Simulation summary

At the r2SCAN+U (on a learned potential's structures, which DFT didn't relax again where its forces were small, with any size correction from that potential's own relaxations) level, MgNiO₂ (C2/m) (ion: O, by: vacancy, directions: 1) (remark: here with no correction for the supercell's size) shows an Em(V_O) along the lowest-barrier path of 2.23 eV. At the DFT (r2SCAN) level, ScRh₂Si₂ (001) (I4/mmm) shows a r2SCAN molecular adsorption energy of H₂ of -0.18 eV.